DFT results

Si-N bond breaking by HF + H3O⁺ (aqueous, SiO_xN_y cluster model Si(OSiH3)3-NHSiH3), explicit solvation by 3 extra waters, 1 molar etchant in preassociated form, associative channel / ωB97M-V/SMD//B3LYP-D4 (remark: this method missed its lab check) / Gibbs energy of the reactant complex relative to the separated reactants (25 °C) 23.4 kJ/mol / Gibbs energy of the first transition state relative to the separated reactants (Si-F forms and 2 H transfers, 25 °C) 34.5 kJ/mol / Gibbs energy of the intermediate relative to the separated reactants (adduct, 25 °C) -9.3 kJ/mol / Gibbs energy of the second transition state relative to the separated reactants (Si-N breaks, 25 °C) 3.7 kJ/mol / Gibbs energy of the product complex relative to the separated reactants (25 °C) -43.6 kJ/mol
amorphous SiO2 with 4.1 Si-CH3 per nm², C atom (in a molecule with no bond to the surface; bonded to 3 H and C; one of 4 alike) of intact adsorbed Zr(NEtMe)4, coverage 0.69 per nm² / HSE06 ΔSCF on r2SCAN+rVV10 geometries (remark: not checked against measurements; one small patch, and a learned potential made the glass) / core-level C 1s binding-energy shift (relative to C bonded to 3 H and C in gaseous Zr(NEtMe)4) -0.82 eV
polar orthorhombic (Pca21) Hf0.5Zr0.5O2 with Al on 6.25% of the cation sites and compensating vacancies on 1.56% of the O sites, stress-free, one quasi-random Hf15Zr15Al2O63 cell / DFT-HSE06 (remark: not checked against measurements) / calculated band gap (counting any defect levels) 5.22 eV
ion-pair process e⁻ + HfF4(PH3) → [HfF4]⁻ + [PH3]⁺ + e⁻ (gas phase) / B2GP-PLYP-D3(BJ)//ωB97X-D3(BJ) (remark: not checked against measurements) / thermochemical threshold energy at 0 K 9.78 eV
amorphous 1:3:2 indium-gallium-zinc oxide, O atom (bonded to 2 In, 1 Ga and 1 Zn; 3.84 Å from the defect) at an O vacancy holding one H (charge -1; as H on metal; the missing O was bonded to 3 Ga; nearest metals Ga at 1.6 Å, Ga at 1.8 Å, Ga at 2.1 Å, Ga at 3.4 Å and Ga at 3.6 Å) / HSE06 on r2SCAN geometries (remark: such values missed their lab check; a learned potential made the glass; metals trap two of the electrons, and in HSE06 such forms are almost never as stable as charge +1) / quadrupole coupling C_Q of ¹⁷O -2.63 MHz
CuHfSi [Pnma, No. 62], crystal structure from r2SCAN, cell edges b, a, c in order of increasing length / DFT-r2SCAN / ballistic conductance per area (across the (111) plane) 0.395 ×10¹⁵ S/m²
hexagonal gallium nitride, gallium–nitrogen divacancy (Vac_{Ga}–Vac_{N}), spin-3/2 center with charge +3, near-Cs symmetry / DD-PBE0 on HSE06 geometries (remark: a state with opposed spins is lower; the ground state is unsure) / net spin on all the Ga atoms -0.02 electrons / net spin on all the N atoms 3.02 electrons
low-density amorphous structure of InGaZnO4 at 5.24 grams per cubic centimetre, O atom (bonded to 2 In and 2 Ga; 2.88 Å from the defect) at an O vacancy (charge 0; the missing O was bonded to 2 In and 2 Zn; nearest metals In at 1.5 Å, Zn at 2.3 Å, In at 2.3 Å, Zn at 3.3 Å and Ga at 3.4 Å) / LAK on r2SCAN geometries (remark: such values missed their lab check; a learned potential made the glass) / quadrupole coupling C_Q of ¹⁷O 2.66 MHz
reaction Ir(CH2CHCH2)(CO)3(g) + 1/2 H2(g) → Ir(s) + CH3CHCH2(g) + 3 CO(g) / rev-vdW-DF2 (remark: this method missed its lab check, putting depositions too far uphill) / electronic reaction energy 1.38 eV / reaction free energy with each gas at 1 bar (200 °C) -0.47 eV / reaction free energy with each gas at 1 bar (300 °C) -0.84 eV / reaction free energy with each gas at 1 bar (400 °C) -1.20 eV
O at an interstitial site of the asymmetric 31° (-5 -3 4)/(-3 2 1) grain boundary in θ-CuAl2, rank 2 among 88 sites, lowest MLIP energy first, solute density 0.91 nm⁻² / RPBE (remark: not checked against measurements) / segregation energy from its most stable site in bulk CuAl2 (negative if bound) -0.04 eV
outward migration of boron at the Al/Ni-terminated (110) surface of NiAl, absorbed B (up to 2.15 Å deep) to adsorbed, each in its lowest-energy site, 1.4 atoms/nm² / rev-vdW-DF2 + harmonic transition-state theory (remark: not checked against measurements) / log10 of the rate constant in s⁻¹ (200 °C) 11.4 / log10 of the rate constant in s⁻¹ (300 °C) 11.7 / log10 of the rate constant in s⁻¹ (400 °C) 11.9
Y in place of Zr at the 180° domain wall on (100) in polar orthorhombic (Pca21) ZrO2, with the tetragonal pattern kept and the polar layers in register, charge -1, defect at (0, 0, 0) of the non-polar parent's cell, one defect per 51 Å² of wall / r2SCAN on r2SCAN+rVV10 geometries (remark: not checked against measurements; uncorrected for its images' field, which can attract the wall) / size of its energy difference between the two domains 0.005 eV
aqueous conversion of [CeF4(H2O)4] (dodecahedral, singlet) to [CeF4(H2O)2] (octahedral, singlet), any H2O consumed or released counted as liquid water / LC-ωPBE-D3(BJ)/SMD//B3LYP-D4 with no outer waters (remark: not checked against measurements) / standard Gibbs energy change at 25 °C -25.4 kJ/mol
gaseous AlHMeCl⁺, doublet, cation of: chlorohydrido(methyl)aluminium / ωB97X-D3(BJ) / Hirshfeld charge on the Al atom 0.76 e / Hirshfeld charge on the lone H on the central Al -0.04 e / Hirshfeld charge on the methyl ligand 0.33 e / Hirshfeld charge on the Cl atom -0.05 e / Hirshfeld spin population on the Al atom 0.15 / Hirshfeld spin population on the lone H on the central Al 0.09
the gas-phase reaction Hf(CH2Ph)(NMe2)3 → Hf(NMe2)3 + CH2Ph / ωB97M(2)//PBE0-D3(BJ) (remark: not checked against measurements) / bond dissociation enthalpy at 298 K 310.2 kJ/mol
substitutional vanadium at the Mo site with an adjacent H adatom in free-standing monolayer 2H-MoSe2 / r2SCAN+rVV10 (remark: the same atoms are lower as another defect; not checked against measurements) / binding energy (positive if they attract) (between neutral defects) 1.23 eV
delta′-dititanium nitride, r2SCAN-relaxed structure / LAK + Boltzmann transport with a constant mean free path (remark: the same calculation in r2SCAN missed its lab check; the mean Hall coefficient's sign depends on the scattering that is assumed) / ordinary weak-field Hall coefficient at 295 K (negative if electron-like) (field along a) 1.05 ×10⁻¹⁰ m³/C / ordinary weak-field Hall coefficient at 295 K (negative if electron-like) (field along c) -0.383 ×10⁻¹⁰ m³/C / ordinary weak-field Hall coefficient at 295 K (negative if electron-like) (averaged over directions) 0.571 ×10⁻¹⁰ m³/C
B3 aluminum arsenide, Cu substituting for Al (Cu_{Al}), q = -2, defect density 1×10²⁰ cm⁻³, without phonon-carrier scattering / PBEsol (partly with r2SCAN force constants) + T-matrix and Boltzmann transport (remark: the same calculation in r2SCAN missed its lab check on dopants that give free carriers; the defect's scattering is probably a little low) / mean phonon-defect scattering rate from the force-constant change alone (0.5 THz) 0.0086 ns⁻¹ / mean phonon-defect scattering rate from the force-constant change alone (1 THz) 0.15 ns⁻¹ / mean phonon-defect scattering rate from the force-constant change alone (1.5 THz) 1.2 ns⁻¹ / mean phonon-defect scattering rate from the force-constant change alone (2 THz) 12 ns⁻¹ / mean phonon-defect scattering rate from the force-constant change alone (3 THz) 45 ns⁻¹ / mean phonon-defect scattering rate from the force-constant change alone (4 THz) 43 ns⁻¹
Al(CH3)2Cl* + RuF5* → Al(CH3)2ClF* + RuF4* on RuAl(100) (Al termination) / RPBE//rev-vdW-DF2 / activation barrier from the separately adsorbed reactants 0.55 eV
bond cleavage in Ta(NH2)I2* yielding Ta(NH)I2* + H* on ε-TaN(10-11) terminated by N atoms / harmonic transition-state theory on r2SCAN+rVV10//rev-vdW-DF2 (remark: the same calculation in rev-vdW-DF2 missed its lab check on barriers) / log10 of the forward rate constant in s⁻¹ (200 °C) 7.1 / log10 of the forward rate constant in s⁻¹ (300 °C) 8.1 / log10 of the forward rate constant in s⁻¹ (400 °C) 8.8 / log10 of the backward rate constant in s⁻¹ (300 °C, per site at unit coverages) -6.6
the aqueous cleavage of the Si-O bond of SiF2-O in the ring SiF2O(SiH2O)3 (a cluster model of SiO2) by HF, 3 further explicit waters, etchant at 1 mol/L, associative path / LC-ωPBE-D3(BJ)/SMD//B3LYP-D4 (remark: this method missed its lab check) / Gibbs energy barrier at 25 °C (largest rise from the reactants or any minimum reached first) 47.0 kJ/mol / log10 of the Eyring rate per bond in s⁻¹ (25 °C, 1 mol/L of etchant) 4.6
isolated neutral Co–Se diatomic system, lowest state found, E(AB) − E(A) − E(B) / scalar-relativistic ωB97M-V (remark: not checked against measurements) / interaction energy (1.2 Å apart) 37.15 eV / interaction energy (1.3 Å apart) 22.49 eV / interaction energy (1.4 Å apart) 12.79 eV / interaction energy (1.5 Å apart) 6.556 eV / interaction energy (1.6 Å apart) 2.586 eV / interaction energy (1.8 Å apart) -1.354 eV
step MoO(OH)Br2* + H* → MoOBr2* + H2O* on the Si-terminated (112) facet of the tetragonal phase of MoSi2 / rev-vdW-DF2 (remark: this method missed its lab check; the surface itself rearranges; only an estimate, as no saddle converged; further bonds break past the saddle) / activation barrier from the separately adsorbed reactants 0.95 eV
rhodium [Fm-3m, No. 225], H diffusing interstitially, rate-limiting transition state for 3D diffusion, H adjacent to 3 Rh / DFT-r2SCAN / shortest H-Rh distance 1.68 Å / distance of H from the nearest ideal Rh site 1.55 Å / length of H's hop 1.65 Å